DFT-PBEsol run on WNa₃O₃F₃ in R3, rhombohedral finished: ρ = 4.444 g/cm^3, mean distance to the closest neighbouring atom = 2.031 Å, a = 5.616 Å, lattice parameter c = 14.68 Å, ⟨dNN⟩ (Na site, 6-fold coordination) = 2.361 Å
DFT-r2SCAN run on SnPb₅S₅Se in P3m1, trigonal, biaxially strained by +3.6% in the (0001) plane finished: E_strain = 16.58 meV/atom, mean biaxial stress (tension positive) = 2.692 GPa